DFT results

When Ga2ScN3 [Cm] is calculated with DFT-PBEsol, the electron band mass is 0.22 m_0.
We ran DFT (LDA) on NbYO4 [Cmmm] (2.5 GPa) and found that its electron band mass is 0.86 m_0.
When scheelite SrWO4 [I41/a] (at 5 GPa) is calculated with DFT-PBEsol (remark: doubtful), the electron band mass is 3.26 m_0.
When Sr3HfTi2O9 [P4/mmm] (-1% biaxial strain in the (100) plane) is calculated with DFT-r2SCAN, the electron band mass is 0.67 m_0.
When Ti2LaNaO6 [I-42m] is calculated with DFT-PBEsol, the electron band mass is 0.70 m_0.
When Al2GaIn3N6 [P3m1] (ε_biax = -2.4% in the (11-20) plane) is calculated with DFT-PBEsol, the electron band mass is 0.13 m_0.
We ran DFT-PBEsol on ilmenite-type TiMgO3 (remark: doubtful) and found that its electron band mass is 3.60 m_0.
When ZrWO5 [I4mm] is calculated with r2SCAN+rVV10, the electron band mass is 0.47 m_0.
We ran DFT-PBEsol on Al2ScYN4 [R-3m] (remark: doubtful: the gap is so narrow that the bands may be inverted) and found that its electron band mass is 0.30 m_0.
When TiSi3O8 [Fmm2] (on the lattice of GeSi3O8) is calculated with DFT-r2SCAN (remark: doubtful), the electron band mass is 4.10 m_0.
When BiLi5O [F-43m] (2 GPa) is calculated with r2SCAN+D4, the electron band mass is 0.09 m_0.
We ran DFT-r2SCAN on Ca2ZnO2Cl2 [I4/mmm] (at 10 GPa) and found that its electron band mass is 0.55 m_0.
We ran DFT-PBE on ZrSiC2 [P63mc] and found that its electron band mass is 0.23 m_0.
We ran DFT-PBEsol on HfZrSiO6 [P2] (+4.5% strain along the [010] axis, no transverse cell relaxation) and found that its electron band mass is 0.66 m_0.
We ran RPBE on CdZn2Ca3S3Se3 [P31m] and found that its electron band mass is 0.17 m_0.
When Ta2Mg4Se9 [P-3c1] is calculated with DFT-PBEsol, the electron band mass is 0.26 m_0.
When ordered Mg0.5Cd0.5Ge0.5Si0.5O3 [R3] (ε_biax = +3% in the (0001) plane) is calculated with DFT-PBEsol, the electron band mass is 0.27 m_0.
We ran DFT-PBEsol on Ge2SSe3 [C2] (+2.4% biaxial strain in the (001) plane, other dimensions held) and found that its electron band mass is 0.70 m_0.
We ran DFT-PBEsol on LuY3Si6N8O6 [Cm] and found that its electron band mass is 0.59 m_0.
We ran DFT-PBE on pyrochlore Zr2La2O7 ([001] axis strained uniaxially by +1.5%) and found that its electron band mass is 1.01 m_0.
We ran DFT-PBE on KLaTi2O6 [Amm2] and found that its electron band mass is 1.01 m_0.
We ran PBE+D3(BJ) on ordered In0.25Ga0.75Se0.625S0.375 [P3m1] ([11-20] axis strained uniaxially by -0.8%) and found that its electron band mass is 0.14 m_0.
When LiMnO2 [P2/c] (at 6 GPa) is calculated with DFT-PBE, the electron band mass is 1.66 m_0.
We ran DFT-PBEsol on SnPb4Te5 [C2/m] ((100) in-plane biaxial strain of +1%, no out-of-plane cell relaxation) (remark: doubtful) and found that its electron band mass is 0.12 m_0.